Within DFT (r2SCAN), an O atom (bonded to 2 In and 2 Zn; 3.86 Å from the defect) at an O vacancy holding two H (charge +2; as one H on metal and a hydroxyl; the missing O was bonded to 1 In and 3 Zn; nearest metals Zn at 2.0 Å, Zn at 2.3 Å, Zn at 2.4 Å, In at 2.4 Å and Zn at 3.2 Å) in amorphous indium zinc oxide with an atomic In:Zn ratio of 1:3 (remark: not checked against measurements; a learned potential made the glass; without the cell's charged background, about 0.2 eV higher per unit of positive charge; with the core hole its sign may differ) is found to have an initial-state contribution to the O 1s binding energy shift from the average over O atoms in the defect-free film of -0.11 eV and an O 1s BE shift (initial state only, same atom, defective minus pristine) of 0.11 eV.
gaseous Se(NHMe) (name: (methylamido)selenium) was studied in ωB97M-V//ωB97X-D3(BJ) (remark: not checked against measurements), where its first adiabatic ionization energy equals 8.10 eV.